DFT results

crystal  symmetry  system  method  result
LiCa2Y3S6  C2/m  -  WC  DOS within ~0.4 eV of EF 0.302 states/eV per atom; maximum phonon frequency at Γ (simulation cell) 298.6 cm⁻¹
Ru5CuAl6  Immm, #71  neutral interstitial N, 24 atoms/cell  DFT-r2SCAN  DOS within ~0.4 eV of EF 0.338 states/eV per atom